1. Ti4Nb3Pt5B15 [P3m1]: DFT-r2SCAN volume 10.2 Å³ per atom
2. chalcopyrite CuGaTe2 [I-42d]: HSE06+D3 volume 26.2 Å³ per atom
3. TlF3·H2O [Cm]: r²SCAN+rVV10 volume 10.8 Å³ per atom
4. CuInZrSe3 [Cmcm]: r²SCAN+rVV10 volume 22.8 Å³ per atom
5. V5O12 [P-1]: DFT-r2SCAN volume 15.0 Å³ per atom
6. Sc2AlSb3O12 [P21/c]: r²SCAN+rVV10 volume 11.2 Å³ per atom
7. Hf3Nb4N8 [P6_3/mmc]: DFT-r2SCAN volume 11.4 Å³ per atom
8. OsSbS [P21]: r²SCAN+rVV10 volume 18.5 Å³ per atom